{"formula": "hexagonal tungsten(VI) oxide", "sg": "P6/mmm, no. 191", "xc": "revPBE", "remark": "doubtful: it includes the strain energy of another functional's geometry", "energy relative to the P4/ncc structure [meV/atom]": 26.35}